Compound  Space group  System  Method  Remark  Electron affinity χ [eV]
trigonal CdCo₂F₆  P3̄1m, #162  (101̄0) surface, 4.5 Å film  HSE06 hybrid DFT  -  3.1
calcium peroxide (CaO₂)  -  (001) film, about 14 Å thick  DFT-LDA  -  2.5
AgFeO2  -  (001) film, about 10 Å thick (on the ordered crystal's own axes)  HSE06 hybrid DFT  doubtful: the run may have ended in a false, metastable or unconverged electronic or spin state  3.5
orthorhombic ytterbium(II) bromide (YbBr₂)  Pnnm, #58  (010) surface, 6.8 Å film  DFT (PBEsol)  4f levels left out  2.8
monoclinic InGa₃N₂Sb₂  Cm, #8  (010) surface, 5.7 Å film  r2SCAN+SOC  -  4.2
Pb3SnSe3Te  P4mm  (110) surface, 12.6 Å film  HISS  -  3.4
orthorhombic Ga₂AlPAs₂  Imm2, #44  (010) surface, 4.0 Å film  r2SCAN meta-GGA  -  3.6
orthorhombic ordered Ge₀.₅Si₀.₅C  Ama2, #40  (100) surface, 5.3 Å film  r2SCAN meta-GGA  -  4.7